Computed values

formula & symmetry & case & method & remark & result \\
\hline
Si & - & substitutional indium atom neighboring the silicon self-interstitial, charge 0, spin 1/2, about Cs symmetry, nucleus: Si with 4 Si at 2.36 to 2.37 Å, 4.72 Å from the atom with the most spin & PBEsol on HSE06 geometries & probably depends on the cell's size & spin density integrated over the atom's Voronoi cell 0.019 electrons \\
4H-SiC & P63mc & N on C's site next to a vacancy of C, 4H polytype, charge 0, spin 1/2, on the hexagonal site of C and the quasi-cubic site of C, about Cs symmetry, nucleus: Si with 4 C at 1.87 to 1.90 Å, 3.06 Å from the atom with the most spin, mean of 2 alike & PBEsol on HSE06 geometries & - & spin density integrated over the atom's Voronoi cell 0.013 electrons \\
beta-Si3N4 & P63/m & P on Si's site next to a vacancy of N, charge -3, spin 1/2, on the N site with 3 Si at a mean 1.74 Å, about Cs symmetry, nucleus: Si with 3 N at 1.75 to 1.77 Å and 1 P at 2.16 Å, 2.16 Å from the atom with the most spin, mean of 2 alike & HSE & its atoms moved far from the named sites & spin density integrated over the atom's Voronoi cell 0.045 electrons; integrated p spin density inside the atomic PAW sphere 0.004 electrons; atomic d spin population ρ_d (PAW sphere) 0.008 electrons \\
monoclinic HfO2 & P21/c & Mo on Hf's site, charge +1, spin 1/2, about C1 symmetry, nucleus: Hf with 7 O at 2.03 to 2.24 Å, 3.29 Å from the atom with the most spin & r2SCAN on HSE06 geometries & - & spin density integrated over the atom's Voronoi cell 0.001 electrons \\
low quartz (SiO₂) & - & interstitial nitrogen atom, charge 0, spin 1/2, about C1 symmetry, nucleus: Si with 3 O at 1.60 to 1.61 Å and 1 N at 1.74 Å, 2.41 Å from the atom with the most spin & HSE & - & spin density integrated over the atom's Voronoi cell 0.011 electrons; PAW-sphere s spin population of the atom -0.002 electrons; atomic d spin population ρ_d (PAW sphere) 0.005 electrons \\